[HSE06 on r2SCAN geometries] amorphous InGaZnO4 of low density (5.53 g/cm³), H atom (neighbours In at 1.88 Å (which has 4 O), In at 1.92 Å (4 O); nearest O at 2.74 and 2.82 Å) at an O vacancy holding one H (charge +1; as H on metal; the missing O was bonded to 2 In and 1 Ga; nearest metals In at 2.0 Å, In at 2.2 Å, Ga at 2.9 Å, Ga at 3.1 Å and Zn at 3.2 Å) (remark: such values missed their lab check, which had only other elements; a learned potential made the glass): ²H C_Q = 0.050 MHz, η_Q = 0.43